Computed values

Calculations on the recoil ejection of HfCl from the surface of aminated monoclinic HfO2(001), with 3.8 bridging NH2 and 3.8 bridging OH per nm², then modified (NH2 replaced by Cl: 3.8 per nm²) (kick along the outward normal to the group HfCl as a whole with ligands that it shared with its neighbours, which has 5 Hf-O and 1 Cl-Hf bonds to the surface and whose Hf lies 2.26 Å below the highest atom, 1.06 nm² cell at 0 K, one trajectory after a recoil of 14.53 eV, the departing fragment being the kicked atoms with any ligands that hung on them, less any that have broken away) with r2SCAN molecular dynamics (remark: may be off, as the trajectory didn't conserve energy well) yield a retarding force on the leaving fragment at 173.23 fs of 0.73 eV/Å, a retarding force on the leaving fragment at 228.42 fs of -0.89 eV/Å, a retarding force on the leaving fragment at 277.06 fs of 0.06 eV/Å and a retarding force on the leaving fragment at 323.53 fs of 0.01 eV/Å. With r2SCAN molecular dynamics, we obtain for the recoil ejection of MoH2 from the surface of initially adsorbate-free Mo(110) slab with H added at an areal density of 28.6 nm⁻² (kick along the outward normal to the group MoH2 as a whole, which has 6 Mo-Mo and 5 Mo-H bonds to the surface and whose Mo lies 1.59 Å below the highest atom, 0.84 nm² cell at 0 K, one trajectory after a recoil of 6.639 eV, the departing fragment being the kicked atoms with any ligands that hung on them, less any that have broken away) a retarding force on the leaving fragment at 16.19 fs of 2.55 eV/Å, a retarding force on the leaving fragment at 31.59 fs of 2.89 eV/Å, a retarding force on the leaving fragment at 49.19 fs of 2.98 eV/Å, a retarding force on the leaving fragment at 73.39 fs of 1.84 eV/Å, a retarding force on the leaving fragment at 104.42 fs of 1.22 eV/Å and a retarding force on the leaving fragment at 145.54 fs of 1.09 eV/Å. With r2SCAN molecular dynamics, we obtain for the recoil ejection of SiF from the surface of reconstructed amorphous Si3N4 with NH2 and NH, plus 0.9 HF per nm² (single-trajectory MD, 17.08 eV recoil of the whole SiF group along the outward surface normal, 3 Si-N bonds to the surface, Si 2.60 Å below the highest atom, 1.16 nm² cell, 0 K, departing fragment including ligands taken along by the kicked atoms and excluding any that broke off) (remark: a learned potential made the glass) a retarding force on the leaving fragment at 88.47 fs of 0.93 eV/Å, a retarding force on the leaving fragment at 113.37 fs of -0.64 eV/Å, a retarding force on the leaving fragment at 144.12 fs of 0.52 eV/Å and a retarding force on the leaving fragment at 182.4 fs of -3.71 eV/Å. Calculations on the recoil ejection of SiF(OH) from the surface of α-quartz SiO2(0001) with 9.7 geminal silanols per nm², then modified (added HF: 0.7 per nm²) (kick along the outward normal to the group SiF(OH) as a whole, which has 2 Si-O bonds to the surface and whose Si lies 3.17 Å below the highest atom, 1.44 nm² cell at 0 K, one trajectory after a recoil of 18.82 eV, the departing fragment being the kicked atoms with any ligands that hung on them, less any that have broken away) with r2SCAN molecular dynamics (remark: may be off, as the trajectory didn't conserve energy well) yield a retarding force on the leaving fragment at 138.2 fs of -1.15 eV/Å, a retarding force on the leaving fragment at 175.55 fs of 0.91 eV/Å, a retarding force on the leaving fragment at 218.84 fs of -3.32 eV/Å, a retarding force on the leaving fragment at 251.13 fs of -0.72 eV/Å and a retarding force on the leaving fragment at 281.71 fs of 2.07 eV/Å. With r2SCAN molecular dynamics, we obtain for the recoil ejection of AlBr2 from the surface of initially adsorbate-free Al(111) slab with Br added at an areal density of 4.8 nm⁻² (kick along the outward normal to the group AlBr2 as a whole, which has 1 Al-Al and 1 Al-Br bonds to the surface and whose Al lies 0.98 Å below the highest atom, 0.83 nm² cell at 0 K, one trajectory after a recoil of 4.764 eV, the departing fragment being the kicked atoms with any ligands that hung on them, less any that have broken away) a retarding force on the leaving fragment at 23.44 fs of 1.16 eV/Å, a retarding force on the leaving fragment at 50.71 fs of 1.46 eV/Å, a retarding force on the leaving fragment at 77.98 fs of 1.67 eV/Å, a retarding force on the leaving fragment at 105.25 fs of 1.73 eV/Å, a retarding force on the leaving fragment at 144.21 fs of 1.36 eV/Å and a retarding force on the leaving fragment at 194.86 fs of 1.02 eV/Å. Calculations on the recoil ejection of GaCl from the surface of rearranged form of bare β-Ga2O3(010), then modified (O replaced by 2 Cl: 0.7 per nm²) (single trajectory, E_recoil = 10.31 eV, GaCl with its bridging ligands kicked collectively along the outward normal, 3 Ga–O + 1 Cl–Ga bonds to the surface, Ga depth 0.93 Å below the top atom, cell area 1.37 nm², 0 K, leaving fragment = kicked atoms + ligands still attached − any lost) with r2SCAN molecular dynamics yield a retarding force on the leaving fragment at 13.49 fs of 4.61 eV/Å, a retarding force on the leaving fragment at 26.52 fs of 5.08 eV/Å, a retarding force on the leaving fragment at 42.05 fs of 3.78 eV/Å, a retarding force on the leaving fragment at 62.44 fs of 1.27 eV/Å, a retarding force on the leaving fragment at 85.98 fs of 1.49 eV/Å and a retarding force on the leaving fragment at 112.21 fs of 2.54 eV/Å. With r2SCAN molecular dynamics, we obtain for the recoil ejection of AlF from the surface of fluorinated (1-102) surface of α-Al2O3, with 8.2 terminal and 8.2 bridging F per nm² (single trajectory, E_recoil = 21.16 eV, AlF with its bridging ligands kicked collectively along the outward normal, 5 Al–O + 2 F–Al bonds to the surface, Al depth 3.19 Å below the top atom, cell area 1.22 nm², 0 K, leaving fragment = kicked atoms + ligands still attached − any lost) a retarding force on the leaving fragment at 5.82 fs of 9.25 eV/Å, a retarding force on the leaving fragment at 12.35 fs of 9.88 eV/Å, a retarding force on the leaving fragment at 20 fs of 5.90 eV/Å, a retarding force on the leaving fragment at 28.07 fs of 2.31 eV/Å, a retarding force on the leaving fragment at 37.5 fs of 1.79 eV/Å and a retarding force on the leaving fragment at 47.71 fs of 1.32 eV/Å. With r2SCAN molecular dynamics, we obtain for the recoil ejection of SiO2 from the surface of Si0.5Ge0.5(100)-2×1:H (one per dimer atom) + O (1.6 per nm²) (kick along the outward normal to the group SiO2 as a whole with ligands that it shared with its neighbours, which has 1 Si-Si, 1 Si-Ge and 2 O-Si bonds to the surface and whose Si lies 2.70 Å below the highest atom, 1.22 nm² cell at 0 K, one trajectory after a recoil of 13.35 eV, the departing fragment being the kicked atoms with any ligands that hung on them, less any that have broken away) a retarding force on the leaving fragment at 8.24 fs of 6.61 eV/Å, a retarding force on the leaving fragment at 17.07 fs of 6.48 eV/Å, a retarding force on the leaving fragment at 28.91 fs of 4.40 eV/Å, a retarding force on the leaving fragment at 42.41 fs of 2.84 eV/Å, a retarding force on the leaving fragment at 58.91 fs of 0.73 eV/Å and a retarding force on the leaving fragment at 78.41 fs of 2.00 eV/Å.